Relaxed structures from a DFT study of these cases:
- tricarbonyl(trimethylenemethane)ruthenium adsorbed on a full inhibitor layer of butylsilane (bound by SiH3(nBu) → SiC4H11* + ½ H2; 5.6 per nm²) on bare TiN(100)
- the reaction Ru(tmm)(CO)3 → Ru(tmm)(CO)2* + CO* (Ru(tmm)(CO)3 = tricarbonyl(trimethylenemethane)ruthenium) at a full inhibitor layer of butylsilane (bound by SiH3(nBu) → SiC4H11* + ½ H2; 5.6 per nm²) on bare TiN(100)
- the reaction [C4H11Si]* + Ru(tmm)(CO)3 → [C4H11Si]Ru(tmm)(CO)2* + CO (Ru(tmm)(CO)3 = tricarbonyl(trimethylenemethane)ruthenium) at a full inhibitor layer of butylsilane (bound by SiH3(nBu) → SiC4H11* + ½ H2; 5.6 per nm²) on bare TiN(100)
- tricarbonyl(trimethylenemethane)ruthenium adsorbed on a full inhibitor layer of butylsilane (bound by SiH3(nBu) → SiC4H11* + ½ H2; 5.6 per nm²), less one molecule per cell, on bare TiN(100)
- the reaction Ru(tmm)(CO)3 → Ru(tmm)(CO)2* + CO* (Ru(tmm)(CO)3 = tricarbonyl(trimethylenemethane)ruthenium) at a full inhibitor layer of butylsilane (bound by SiH3(nBu) → SiC4H11* + ½ H2; 5.6 per nm²), less one molecule per cell, on bare TiN(100)
- the reaction [C4H11Si]* + Ru(tmm)(CO)3 → [C4H11Si]Ru(tmm)(CO)2* + CO (Ru(tmm)(CO)3 = tricarbonyl(trimethylenemethane)ruthenium) at a full inhibitor layer of butylsilane (bound by SiH3(nBu) → SiC4H11* + ½ H2; 5.6 per nm²), less one molecule per cell, on bare TiN(100)

They can include metastable forms and reference structures, such as a clean host or a free molecule. Learned potentials proposed many of the starting structures, and made any amorphous part.

A slab (C43H105N80O3RuSi9Ti80), relaxed in r2SCAN+rVV10 with the first 80 atoms held:
321
Lattice="13.3585 0 0 0 13.3585 0 0 0 32.5" pbc="T T F"
N 0 0 6
N 6.679 0 6
Ti 4.676 0.668 6
Ti 11.355 0.668 6
N 2.672 1.336 6
N 9.351 1.336 6
Ti 0.668 2.004 6
Ti 7.347 2.004 6
N 5.343 2.672 6
N 12.023 2.672 6
Ti 3.34 3.34 6
Ti 10.019 3.34 6
N 1.336 4.008 6
N 8.015 4.008 6
Ti 6.011 4.676 6
Ti 12.691 4.676 6
N 4.008 5.343 6
N 10.687 5.343 6
Ti 2.004 6.011 6
Ti 8.683 6.011 6
N 0 6.679 6
N 6.679 6.679 6
Ti 4.676 7.347 6
Ti 11.355 7.347 6
N 2.672 8.015 6
N 9.351 8.015 6
Ti 0.668 8.683 6
Ti 7.347 8.683 6
N 5.343 9.351 6
N 12.023 9.351 6
Ti 3.34 10.019 6
Ti 10.019 10.019 6
N 1.336 10.687 6
N 8.015 10.687 6
Ti 6.011 11.355 6
Ti 12.691 11.355 6
N 4.008 12.023 6
N 10.687 12.023 6
Ti 2.004 12.691 6
Ti 8.683 12.691 6
Ti 0 0 8.112
Ti 6.679 0 8.112
N 4.676 0.668 8.112
N 11.355 0.668 8.112
Ti 2.672 1.336 8.112
Ti 9.351 1.336 8.112
N 0.668 2.004 8.112
N 7.347 2.004 8.112
Ti 5.343 2.672 8.112
Ti 12.023 2.672 8.112
N 3.34 3.34 8.112
N 10.019 3.34 8.112
Ti 1.336 4.008 8.112
Ti 8.015 4.008 8.112
N 6.011 4.676 8.112
N 12.691 4.676 8.112
Ti 4.008 5.343 8.112
Ti 10.687 5.343 8.112
N 2.004 6.011 8.112
N 8.683 6.011 8.112
Ti 0 6.679 8.112
Ti 6.679 6.679 8.112
N 4.676 7.347 8.112
N 11.355 7.347 8.112
Ti 2.672 8.015 8.112
Ti 9.351 8.015 8.112
N 0.668 8.683 8.112
N 7.347 8.683 8.112
Ti 5.343 9.351 8.112
Ti 12.023 9.351 8.112
N 3.34 10.019 8.112
N 10.019 10.019 8.112
Ti 1.336 10.687 8.112
Ti 8.015 10.687 8.112
N 6.011 11.355 8.112
N 12.691 11.355 8.112
Ti 4.008 12.023 8.112
Ti 10.687 12.023 8.112
N 2.004 12.691 8.112
N 8.683 12.691 8.112
N 6.675 0.01 10.247
Ti 4.678 0.698 10.234
Ti 11.36 0.676 10.249
N 2.669 1.348 10.242
Ti 0.663 2.012 10.243
Ti 7.349 2.006 10.25
N 12.018 2.682 10.248
Ti 10.011 3.345 10.243
Ti 3.339 3.352 10.245
N 8.012 4.015 10.25
Ti 6.009 4.677 10.243
Ti 12.69 4.683 10.242
N 4.004 5.352 10.25
Ti 1.997 6.025 10.244
Ti 8.684 6.02 10.245
N 13.352 6.689 10.244
Ti 4.679 7.344 10.236
Ti 11.347 7.355 10.241
N 2.672 8.012 10.244
N 9.351 8.025 10.246
Ti 0.665 8.694 10.238
Ti 7.354 8.683 10.235
Ti 3.319 10.009 10.222
N 1.332 10.698 10.235
Ti 6.039 11.365 10.233
Ti 12.689 11.358 10.243
N 10.684 12.033 10.247
Ti 1.983 12.711 10.236
Ti 8.677 12.7 10.245
N 13.355 0.001 10.257
N 9.354 1.335 10.259
N 5.346 2.676 10.256
N 1.337 4.01 10.255
N 10.687 5.343 10.255
N 6.681 6.677 10.251
N 5.34 9.36 10.252
N 12.021 9.352 10.255
Ti 10.013 10.033 10.25
N 8.02 10.687 10.257
N 4.008 12.03 10.25
Ti 4.009 12.025 12.235
Ti 6.66 0.011 12.33
N 4.646 0.658 12.305
N 11.387 0.687 12.329
Ti 2.66 1.361 12.316
N 0.64 1.992 12.316
N 7.375 2.02 12.335
Ti 12.011 2.691 12.325
N 9.989 3.327 12.319
N 3.368 3.362 12.332
Ti 8.002 4.027 12.329
N 5.981 4.665 12.319
N 12.716 4.697 12.328
Ti 3.999 5.367 12.323
N 1.973 5.995 12.314
N 8.707 6.031 12.331
Ti 13.339 6.697 12.319
N 11.324 7.338 12.318
N 4.704 7.371 12.318
Ti 9.341 8.035 12.323
N 0.695 8.704 12.318
N 7.314 8.67 12.313
Ti 5.33 9.365 12.258
N 10.046 10.039 12.332
Ti 1.34 10.704 12.312
N 12.665 11.343 12.321
Ti 10.677 12.04 12.326
N 2.038 12.711 12.315
N 8.652 12.677 12.323
Ti 0.008 0.001 12.407
Ti 9.35 1.345 12.406
Ti 5.343 2.68 12.408
Ti 1.333 4.025 12.398
Ti 10.682 5.356 12.398
Ti 6.68 6.689 12.392
Ti 2.66 8.039 12.363
Ti 12.024 9.364 12.399
N 3.341 10.032 12.372
Ti 8.005 10.699 12.401
N 5.998 11.36 12.385
H 1.208 10.857 14.232
H 6.467 0.205 14.277
H 2.486 1.57 14.266
H 11.827 2.909 14.272
H 7.797 4.244 14.284
H 3.874 5.67 14.316
H 13.156 6.891 14.259
H 9.164 8.238 14.271
H 10.534 12.24 14.261
Si 3.008 6.915 14.69
Si 8.437 9.543 14.747
Si 0.5 12.171 14.742
Si 9.817 0.19 14.758
Si 5.765 1.526 14.77
Si 1.743 2.867 14.752
Si 11.07 4.198 14.756
Si 7.049 5.542 14.757
Si 12.449 8.201 14.755
H 5.144 9.149 14.882
H 3.524 9.738 15.224
H 0.558 2.162 15.343
H 9.878 3.486 15.325
H 5.848 4.855 15.338
H 1.862 6.159 15.274
H 4.568 0.85 15.369
H 11.264 7.513 15.365
H 7.253 8.85 15.351
H 12.711 11.46 15.393
H 8.639 12.852 15.368
H 6.227 11.306 15.582
C 4.375 9.212 15.676
H 2.604 13.1 15.684
H 11.84 1.201 15.81
H 3.742 3.881 15.813
H 1.098 9.209 15.842
H 4.599 11.944 15.794
H 7.769 2.512 15.872
H 13.004 5.269 15.893
H 8.973 6.614 15.926
H 10.383 10.622 15.878
C 3.96 7.796 16.077
C 1.778 12.515 16.107
C 11.012 0.586 16.184
C 6.924 1.908 16.226
C 2.889 3.309 16.197
C 12.184 4.624 16.232
C 8.142 5.975 16.246
C 0.271 8.582 16.197
C 9.557 9.985 16.215
C 5.41 11.417 16.303
H 4.83 7.215 16.399
H 2.206 11.542 16.387
H 7.347 0.946 16.542
H 0.718 7.622 16.489
H 11.459 12.988 16.482
H 3.304 2.365 16.571
H 12.651 3.684 16.551
H 8.592 5.038 16.594
H 10.014 9.049 16.562
C 4.933 10.065 16.807
H 3.287 7.846 16.942
H 1.763 4.982 16.998
H 8.341 11.575 17.043
H 0.865 0.84 17.112
H 9.939 2.207 17.143
H 5.815 3.534 17.137
H 11.005 6.204 17.133
H 6.934 7.572 17.066
H 5.759 12.066 17.109
H 12.541 10.182 17.178
H 5.748 9.529 17.307
C 10.383 1.242 17.413
C 6.266 2.581 17.432
C 2.235 4.062 17.356
C 11.478 5.262 17.429
C 7.388 6.633 17.402
C 12.989 9.215 17.431
C 8.816 10.646 17.377
C 1.26 13.208 17.365
H 4.147 10.199 17.56
H 6.558 5.988 17.72
H 8.001 9.992 17.712
H 9.555 0.622 17.778
H 5.443 1.954 17.798
H 1.424 3.455 17.778
H 10.664 4.609 17.769
H 12.164 8.582 17.783
H 0.416 12.643 17.783
H 3.225 0.468 17.981
H 4.035 5.02 18.023
H 12.215 2.068 18.176
H 8.073 3.448 18.206
H 13.246 6.166 18.24
H 1.458 10.032 18.215
H 10.542 11.601 18.236
H 9.116 7.558 18.275
C 2.342 13.356 18.431
C 11.385 1.452 18.544
C 3.23 4.413 18.457
C 7.249 2.823 18.573
C 12.428 5.526 18.592
C 8.281 6.925 18.602
C 0.629 9.404 18.568
C 9.718 10.956 18.566
H 11.828 0.486 18.816
H 3.705 3.494 18.817
H 1.074 8.432 18.817
H 2.666 12.356 18.75
H 7.703 1.869 18.862
H 12.895 4.582 18.895
H 10.184 10.027 18.918
H 8.731 5.989 18.952
H 1.593 1.817 19.333
H 2.157 6.104 19.291
H 7.108 8.556 19.433
H 8.527 12.575 19.384
H 10.331 3.072 19.531
H 6.162 4.44 19.531
H 11.29 7.124 19.521
C 1.879 0.806 19.635
C 2.599 5.161 19.622
H 12.975 11.021 19.606
C 7.542 7.603 19.748
C 8.955 11.62 19.702
O 5.569 12.912 19.672
C 10.769 2.101 19.776
C 6.611 3.478 19.791
C 11.753 6.172 19.794
O 3.834 8.544 19.791
C 0.004 10.019 19.811
H 8.125 10.985 20.023
H 1.012 0.343 20.111
H 1.806 4.569 20.087
H 6.723 6.976 20.112
H 9.972 1.478 20.191
H 5.82 2.847 20.204
H 10.966 5.529 20.197
H 12.529 9.41 20.17
H 2.665 0.895 20.389
H 3.338 5.396 20.392
C 5.169 12.122 20.396
C 4.081 9.437 20.463
H 11.514 2.259 20.56
H 7.346 3.653 20.58
H 12.469 6.366 20.596
H 8.212 7.803 20.587
H 0.726 10.103 20.625
H 9.595 11.809 20.568
Ru 4.534 10.847 21.679
C 2.791 11.587 21.932
H 6.64 8.964 22.118
H 7.36 10.654 22.094
O 1.766 12.022 22.194
C 6.517 10.018 22.33
H 6.233 12.495 23.272
H 4.553 8.535 23.353
C 5.639 10.412 23.386
C 4.472 9.599 23.538
C 5.415 11.821 23.493
H 3.711 9.903 24.245
H 4.678 12.18 24.201

A slab (C36H99N80Si9Ti80), relaxed in r2SCAN+rVV10 with the first 80 atoms held:
304
Lattice="13.3585 0 0 0 13.3585 0 0 0 27.5" pbc="T T F"
N 0 0 6
N 6.679 0 6
Ti 4.676 0.668 6
Ti 11.355 0.668 6
N 2.672 1.336 6
N 9.351 1.336 6
Ti 0.668 2.004 6
Ti 7.347 2.004 6
N 5.343 2.672 6
N 12.023 2.672 6
Ti 3.34 3.34 6
Ti 10.019 3.34 6
N 1.336 4.008 6
N 8.015 4.008 6
Ti 6.011 4.676 6
Ti 12.691 4.676 6
N 4.008 5.343 6
N 10.687 5.343 6
Ti 2.004 6.011 6
Ti 8.683 6.011 6
N 0 6.679 6
N 6.679 6.679 6
Ti 4.676 7.347 6
Ti 11.355 7.347 6
N 2.672 8.015 6
N 9.351 8.015 6
Ti 0.668 8.683 6
Ti 7.347 8.683 6
N 5.343 9.351 6
N 12.023 9.351 6
Ti 3.34 10.019 6
Ti 10.019 10.019 6
N 1.336 10.687 6
N 8.015 10.687 6
Ti 6.011 11.355 6
Ti 12.691 11.355 6
N 4.008 12.023 6
N 10.687 12.023 6
Ti 2.004 12.691 6
Ti 8.683 12.691 6
Ti 0 0 8.112
Ti 6.679 0 8.112
N 4.676 0.668 8.112
N 11.355 0.668 8.112
Ti 2.672 1.336 8.112
Ti 9.351 1.336 8.112
N 0.668 2.004 8.112
N 7.347 2.004 8.112
Ti 5.343 2.672 8.112
Ti 12.023 2.672 8.112
N 3.34 3.34 8.112
N 10.019 3.34 8.112
Ti 1.336 4.008 8.112
Ti 8.015 4.008 8.112
N 6.011 4.676 8.112
N 12.691 4.676 8.112
Ti 4.008 5.343 8.112
Ti 10.687 5.343 8.112
N 2.004 6.011 8.112
N 8.683 6.011 8.112
Ti 0 6.679 8.112
Ti 6.679 6.679 8.112
N 4.676 7.347 8.112
N 11.355 7.347 8.112
Ti 2.672 8.015 8.112
Ti 9.351 8.015 8.112
N 0.668 8.683 8.112
N 7.347 8.683 8.112
Ti 5.343 9.351 8.112
Ti 12.023 9.351 8.112
N 3.34 10.019 8.112
N 10.019 10.019 8.112
Ti 1.336 10.687 8.112
Ti 8.015 10.687 8.112
N 6.011 11.355 8.112
N 12.691 11.355 8.112
Ti 4.008 12.023 8.112
Ti 10.687 12.023 8.112
N 2.004 12.691 8.112
N 8.683 12.691 8.112
N 6.677 0.006 10.239
N 13.352 0.005 10.247
Ti 4.68 0.695 10.222
Ti 11.354 0.674 10.239
N 2.669 1.344 10.237
Ti 0.663 2.027 10.24
Ti 7.352 1.999 10.244
N 12.016 2.681 10.246
Ti 3.34 3.346 10.243
Ti 10.014 3.346 10.238
N 8.016 4.009 10.243
Ti 6.011 4.667 10.235
Ti 12.689 4.688 10.247
N 4.005 5.345 10.239
Ti 8.682 6.016 10.239
N 6.684 6.672 10.248
Ti 4.687 7.332 10.233
Ti 11.356 7.348 10.248
N 2.669 8.016 10.231
N 9.353 8.022 10.245
Ti 0.653 8.7 10.24
Ti 7.356 8.68 10.219
N 5.343 9.358 10.241
N 12.014 9.354 10.248
Ti 3.317 10.015 10.23
Ti 10.015 10.032 10.241
N 1.33 10.701 10.236
N 8.02 10.685 10.248
Ti 6.044 11.365 10.222
Ti 12.686 11.359 10.236
N 4.008 12.032 10.242
N 10.684 12.032 10.241
Ti 1.979 12.713 10.221
Ti 8.678 12.699 10.238
N 9.353 1.334 10.256
N 5.349 2.669 10.251
N 1.339 4.017 10.257
N 10.685 5.342 10.258
Ti 1.992 6.015 10.296
N 0 6.689 10.262
Ti 5.357 9.365 12.232
Ti 4.006 12.015 12.225
Ti 6.66 0 12.32
N 4.647 0.647 12.299
N 11.379 0.684 12.32
Ti 2.672 1.347 12.309
N 0.636 1.993 12.339
N 7.375 2.008 12.334
Ti 11.993 2.688 12.326
N 3.377 3.345 12.321
N 9.986 3.321 12.315
Ti 7.987 4.023 12.322
N 5.992 4.646 12.314
N 12.715 4.697 12.341
Ti 4.09 5.304 12.27
N 8.703 6.025 12.33
Ti 13.262 6.738 12.329
N 11.318 7.337 12.338
Ti 9.348 8.026 12.317
Ti 2.705 8.134 12.254
N 0.688 8.718 12.318
N 7.315 8.665 12.291
N 10.035 10.041 12.325
Ti 1.313 10.735 12.306
N 12.659 11.346 12.318
Ti 10.677 12.037 12.318
N 2.035 12.712 12.299
N 8.649 12.671 12.312
Ti 0.002 0.023 12.382
Ti 9.35 1.339 12.4
Ti 5.35 2.634 12.408
Ti 1.295 3.93 12.376
Ti 10.667 5.333 12.406
Ti 6.688 6.7 12.384
N 4.679 7.365 12.359
Ti 12.01 9.383 12.395
N 3.351 10.053 12.363
Ti 8.007 10.697 12.382
N 6.002 11.355 12.366
N 1.991 6.042 12.598
H 10.51 12.19 14.247
H 6.493 0.143 14.273
H 2.471 1.525 14.27
H 11.795 2.874 14.274
H 7.779 4.224 14.283
H 3.794 5.463 14.33
Si 2.446 6.18 14.288
H 9.079 8.232 14.286
H 2.905 8.802 14.279
H 1.25 10.958 14.301
H 13.202 7.07 14.386
Si 9.807 0.148 14.742
Si 1.752 2.831 14.748
Si 7.022 5.52 14.732
Si 8.284 9.503 14.722
Si 0.441 12.25 14.733
Si 5.761 1.444 14.773
Si 11.012 4.142 14.774
Si 12.264 8.285 14.79
C 2.795 7.922 14.934
H 5.268 10.299 15.131
H 4.924 7.688 15.226
H 7.044 8.79 15.187
H 3.528 10.648 15.233
H 0.528 2.198 15.329
H 9.81 3.403 15.284
H 5.799 4.838 15.28
H 1.577 5.569 15.304
H 11.121 7.449 15.283
H 12.644 11.522 15.335
H 4.597 0.702 15.377
H 8.632 12.81 15.357
H 1.905 8.168 15.522
H 11.83 1.13 15.841
H 7.758 2.464 15.844
C 4.036 7.875 15.841
C 4.421 10.409 15.819
H 2.529 13.095 15.753
H 3.715 3.85 15.908
H 8.895 6.6 15.981
H 12.841 5.216 16.104
H 10.035 10.634 16.088
C 10.999 0.5 16.18
C 6.925 1.856 16.219
C 2.875 3.224 16.233
H 0.569 9.554 16.185
C 1.532 12.87 16.152
C 12.059 4.48 16.326
C 8.052 5.957 16.26
C 9.199 9.963 16.319
H 1.116 0.483 16.443
C 13.027 8.966 16.387
H 4.635 11.278 16.446
H 11.44 12.888 16.443
H 7.368 0.906 16.544
H 3.324 2.271 16.539
H 3.961 7.02 16.527
H 12.58 3.541 16.552
H 8.488 5.021 16.629
C 4.233 9.15 16.659
H 12.281 9.708 16.7
H 9.632 9.053 16.755
H 7.804 11.52 16.867
H 6.818 7.56 17.018
H 5.811 3.483 17.12
H 2.091 11.023 17.134
H 9.969 2.095 17.218
H 1.63 4.753 17.158
H 0.663 7.233 17.215
H 5.107 9.014 17.304
H 3.375 9.278 17.33
C 8.253 10.627 17.32
C 10.358 1.094 17.43
C 6.278 2.54 17.423
C 2.194 3.86 17.447
H 10.839 5.914 17.396
C 7.232 6.61 17.373
C 1.654 11.993 17.393
C 13.255 7.962 17.512
H 7.418 9.951 17.543
C 11.275 4.922 17.563
H 6.371 5.975 17.62
H 9.489 0.491 17.723
H 10.422 4.252 17.728
H 12.338 7.384 17.66
H 5.466 1.91 17.81
H 0.658 11.775 17.797
H 1.449 3.168 17.858
H 3.968 4.874 18.099
H 3.481 12.917 18.05
H 8.071 3.462 18.164
H 12.193 1.774 18.312
H 8.914 7.479 18.392
H 9.813 11.634 18.401
C 7.274 2.813 18.546
C 3.187 4.243 18.539
C 2.505 12.653 18.475
C 11.331 1.16 18.602
H 13.057 5.493 18.626
C 8.039 6.865 18.642
C 8.93 11.025 18.627
H 1.224 9.166 18.717
H 2.034 0.243 18.763
H 11.728 0.155 18.793
H 7.765 1.875 18.826
C 12.132 4.944 18.827
C 0.296 8.596 18.846
H 12.383 10.369 18.801
H 3.695 3.341 18.893
H 8.435 5.912 19.011
H 12.441 3.921 19.066
H 9.303 10.124 19.128
H 7.654 12.715 19.081
H 2.081 5.907 19.375
H 6.857 8.52 19.393
C 12.577 9.499 19.432
H 3.221 10.849 19.444
H 6.154 4.393 19.528
H 11.634 8.957 19.54
H 0.52 7.797 19.561
C 7.994 11.789 19.553
H 10.276 2.707 19.693
C 2.542 4.973 19.708
C 7.224 7.547 19.731
C 2.696 11.773 19.702
C 6.641 3.447 19.777
H 11.142 6.6 19.811
H 7.105 11.199 19.787
C 10.692 1.712 19.868
C 11.418 5.563 20.019
H 6.355 6.945 20.007
H 1.734 11.494 20.139
H 9.872 1.069 20.2
H 5.883 2.79 20.21
H 1.759 4.366 20.169
H 10.496 5.023 20.254
H 12.862 9.868 20.419
H 3.272 5.22 20.481
H 8.478 12.053 20.495
H 3.278 12.281 20.474
H 7.386 3.648 20.55
H 7.815 7.713 20.635
H 11.41 1.79 20.687
H 12.045 5.556 20.913

A slab (C43H105N80O3RuSi9Ti80), relaxed in r2SCAN+rVV10 with the first 80 atoms held:
321
Lattice="13.3585 0 0 0 13.3585 0 0 0 32.5" pbc="T T F"
N 0 0 6
N 6.679 0 6
Ti 4.676 0.668 6
Ti 11.355 0.668 6
N 2.672 1.336 6
N 9.351 1.336 6
Ti 0.668 2.004 6
Ti 7.347 2.004 6
N 5.343 2.672 6
N 12.023 2.672 6
Ti 3.34 3.34 6
Ti 10.019 3.34 6
N 1.336 4.008 6
N 8.015 4.008 6
Ti 6.011 4.676 6
Ti 12.691 4.676 6
N 4.008 5.343 6
N 10.687 5.343 6
Ti 2.004 6.011 6
Ti 8.683 6.011 6
N 0 6.679 6
N 6.679 6.679 6
Ti 4.676 7.347 6
Ti 11.355 7.347 6
N 2.672 8.015 6
N 9.351 8.015 6
Ti 0.668 8.683 6
Ti 7.347 8.683 6
N 5.343 9.351 6
N 12.023 9.351 6
Ti 3.34 10.019 6
Ti 10.019 10.019 6
N 1.336 10.687 6
N 8.015 10.687 6
Ti 6.011 11.355 6
Ti 12.691 11.355 6
N 4.008 12.023 6
N 10.687 12.023 6
Ti 2.004 12.691 6
Ti 8.683 12.691 6
Ti 0 0 8.112
Ti 6.679 0 8.112
N 4.676 0.668 8.112
N 11.355 0.668 8.112
Ti 2.672 1.336 8.112
Ti 9.351 1.336 8.112
N 0.668 2.004 8.112
N 7.347 2.004 8.112
Ti 5.343 2.672 8.112
Ti 12.023 2.672 8.112
N 3.34 3.34 8.112
N 10.019 3.34 8.112
Ti 1.336 4.008 8.112
Ti 8.015 4.008 8.112
N 6.011 4.676 8.112
N 12.691 4.676 8.112
Ti 4.008 5.343 8.112
Ti 10.687 5.343 8.112
N 2.004 6.011 8.112
N 8.683 6.011 8.112
Ti 0 6.679 8.112
Ti 6.679 6.679 8.112
N 4.676 7.347 8.112
N 11.355 7.347 8.112
Ti 2.672 8.015 8.112
Ti 9.351 8.015 8.112
N 0.668 8.683 8.112
N 7.347 8.683 8.112
Ti 5.343 9.351 8.112
Ti 12.023 9.351 8.112
N 3.34 10.019 8.112
N 10.019 10.019 8.112
Ti 1.336 10.687 8.112
Ti 8.015 10.687 8.112
N 6.011 11.355 8.112
N 12.691 11.355 8.112
Ti 4.008 12.023 8.112
Ti 10.687 12.023 8.112
N 2.004 12.691 8.112
N 8.683 12.691 8.112
N 6.677 0.007 10.238
N 13.353 0.005 10.247
Ti 4.679 0.694 10.222
Ti 11.355 0.674 10.239
N 2.668 1.343 10.237
Ti 0.663 2.027 10.24
Ti 7.351 2 10.244
N 12.016 2.681 10.245
Ti 3.339 3.346 10.241
Ti 10.012 3.346 10.237
N 8.015 4.01 10.243
Ti 6.01 4.667 10.234
Ti 12.688 4.688 10.246
N 4.004 5.345 10.24
Ti 8.682 6.016 10.239
N 6.684 6.672 10.246
Ti 4.69 7.33 10.227
Ti 11.356 7.348 10.249
N 2.669 8.015 10.242
N 9.353 8.022 10.245
Ti 0.652 8.7 10.241
Ti 7.358 8.681 10.216
N 5.344 9.359 10.239
Ti 3.318 10.017 10.231
Ti 10.018 10.033 10.241
N 1.331 10.7 10.24
N 8.022 10.686 10.245
Ti 6.043 11.367 10.219
Ti 12.689 11.358 10.238
N 4.008 12.032 10.242
N 10.685 12.033 10.241
Ti 1.978 12.711 10.221
Ti 8.678 12.7 10.236
N 9.352 1.335 10.255
N 5.347 2.669 10.251
N 1.338 4.017 10.256
N 10.684 5.342 10.258
Ti 1.99 6.012 10.292
N 0 6.689 10.263
N 12.015 9.354 10.251
Ti 5.361 9.368 12.225
Ti 4.007 12.015 12.226
Ti 6.659 0.002 12.319
N 4.646 0.647 12.298
N 11.378 0.684 12.32
Ti 2.67 1.345 12.309
N 0.636 1.994 12.337
N 7.371 2.01 12.334
Ti 11.993 2.687 12.325
N 3.374 3.344 12.318
N 9.984 3.322 12.312
Ti 7.983 4.025 12.322
N 5.987 4.647 12.313
N 12.712 4.697 12.339
Ti 4.084 5.303 12.272
N 8.702 6.026 12.33
Ti 13.263 6.737 12.332
N 11.317 7.336 12.337
N 4.685 7.36 12.342
Ti 9.346 8.027 12.316
Ti 2.711 8.129 12.257
N 0.691 8.716 12.323
N 7.315 8.668 12.288
N 10.038 10.042 12.323
Ti 1.318 10.73 12.312
N 12.661 11.346 12.319
Ti 10.677 12.039 12.318
N 2.035 12.71 12.299
N 8.65 12.674 12.309
Ti 0.003 0.022 12.383
Ti 9.348 1.341 12.398
Ti 5.346 2.635 12.407
Ti 1.296 3.933 12.373
Ti 10.666 5.333 12.404
Ti 6.684 6.703 12.379
Ti 12.009 9.383 12.4
N 3.352 10.047 12.377
Ti 8.009 10.703 12.374
N 6.003 11.356 12.367
N 1.988 6.04 12.624
H 10.498 12.2 14.249
H 6.491 0.153 14.272
H 2.456 1.518 14.27
H 11.781 2.864 14.267
H 7.746 4.225 14.277
Si 2.42 6.132 14.329
H 9.065 8.238 14.28
H 3.631 8.35 14.349
H 1.233 10.958 14.308
H 3.763 5.405 14.358
H 13.181 7.051 14.386
Si 9.784 0.152 14.743
Si 1.735 2.829 14.743
Si 7.019 5.538 14.728
Si 8.303 9.532 14.709
Si 0.422 12.246 14.739
Si 5.738 1.441 14.772
Si 10.993 4.129 14.766
Si 12.25 8.269 14.799
C 2.852 7.855 14.948
H 1.993 8.528 14.983
H 7.047 8.849 15.169
H 0.488 2.194 15.273
H 9.785 3.385 15.257
H 5.799 4.877 15.31
H 11.103 7.436 15.29
H 12.608 11.514 15.306
H 8.601 12.811 15.338
H 4.574 0.683 15.356
H 1.54 5.544 15.357
H 3.58 10.413 15.525
H 11.8 1.108 15.891
H 7.725 2.457 15.861
H 8.972 6.548 15.903
H 2.524 12.626 16.03
H 3.554 3.934 16.104
H 12.834 5.15 16.121
H 5.325 8.699 16.078
H 0.628 9.466 16.134
H 10.087 10.626 16.062
C 10.949 0.491 16.207
H 1.393 0.578 16.232
C 6.882 1.861 16.232
C 8.106 5.953 16.219
C 1.466 12.845 16.212
C 2.791 3.17 16.293
C 12.023 4.444 16.333
C 9.246 9.963 16.297
H 3.995 6.732 16.443
C 3.461 7.689 16.364
C 13.066 8.927 16.381
H 3.346 2.243 16.48
H 11.366 12.87 16.474
H 7.31 0.912 16.578
H 12.506 3.488 16.568
H 8.505 5 16.582
C 3.888 10.214 16.557
C 4.442 8.807 16.715
H 9.678 9.038 16.701
H 12.381 9.712 16.731
H 4.64 10.962 16.824
H 7.895 11.528 16.935
H 7.012 7.636 17.019
H 5.756 3.508 17.087
H 2.649 7.65 17.093
H 9.93 2.104 17.231
H 0.58 7.101 17.154
H 3.014 10.377 17.193
C 8.342 10.614 17.346
C 10.286 1.091 17.444
C 6.218 2.57 17.414
H 1.475 4.478 17.431
H 10.858 5.93 17.391
C 7.366 6.656 17.355
C 13.318 7.934 17.511
C 1.99 3.517 17.551
C 11.235 4.914 17.556
H 6.468 6.083 17.626
H 7.503 9.945 17.578
H 1.101 11.225 17.614
C 1.027 12.315 17.576
H 9.393 0.508 17.705
H 1.193 2.775 17.692
H 10.344 4.289 17.693
H 4.79 8.652 17.742
H 13.325 12.542 17.73
H 5.402 1.948 17.801
H 12.37 7.482 17.82
H 8.02 3.477 18.154
H 9.123 7.416 18.326
H 12.124 1.687 18.388
H 1.509 9.148 18.372
H 9.941 11.59 18.396
C 7.197 2.866 18.546
C 8.23 6.839 18.596
C 9.077 10.959 18.637
H 2.893 12.671 18.587
H 1.768 0.653 18.669
C 11.22 1.121 18.65
H 3.586 4.371 18.719
H 13 5.41 18.672
C 0.632 8.589 18.716
C 1.833 12.918 18.722
C 2.854 3.559 18.808
C 12.063 4.871 18.836
H 11.557 0.1 18.864
H 7.655 1.929 18.88
H 3.44 2.634 18.861
H 8.593 5.859 18.924
H 12.35 3.834 19.039
H 13.308 9.336 19.14
H 9.482 10.039 19.076
H 7.796 12.604 19.236
H 6.102 4.524 19.424
H 1.765 6.866 19.38
H 7.141 8.514 19.445
C 8.181 11.665 19.646
H 10.185 2.716 19.69
C 6.551 3.575 19.729
C 7.498 7.522 19.739
C 1.071 7.606 19.79
C 10.566 1.713 19.891
H 11.106 6.511 19.89
H 7.319 11.045 19.902
C 11.341 5.453 20.043
H 6.63 6.934 20.048
C 3.773 10.035 20.036
C 2.047 3.719 20.089
H 1.464 4.642 20.081
H 1.379 11.346 20.137
C 1.349 12.438 20.083
H 9.721 1.1 20.213
H 1.345 2.889 20.211
H 5.757 2.966 20.168
H 10.397 4.936 20.229
H 0.222 7.066 20.213
O 4.576 10.846 20.17
H 0.315 12.745 20.262
H 7.28 3.79 20.515
H 8.142 7.649 20.611
H 1.588 8.118 20.603
H 8.712 11.894 20.572
H 11.268 1.783 20.726
H 11.946 5.371 20.949
H 1.961 12.836 20.897
H 2.696 3.745 20.966
O 4.247 6.563 21.286
C 4.36 7.67 21.566
Ru 4.494 9.456 22.19
H 1.831 10.534 22.237
C 6.389 9.483 22.338
O 7.514 9.499 22.558
C 2.333 9.757 22.802
H 1.787 8.833 22.941
H 3.674 12.09 22.923
C 4.116 11.268 23.474
C 3.321 10.121 23.758
H 4.935 11.517 24.136
C 4.08 8.99 24.24
H 3.565 8.049 24.39
H 4.921 9.17 24.899
